- a C dangling bond (backed by three Si, a C adatom over a second-layer C) with added F near the interface of nitrided SiO2 on the polar faces of 4H-SiC, 0.4 Å into the amorphous SiO2 from interface 1, the Si face, (0001), of 4H-SiC against nitrided SiO2: r2SCAN (remark: one site in one model; shallow levels aren't counted; a lower structure may be missing) thermodynamically stable charge state over the entire 4H-SiC band gap 0.00 e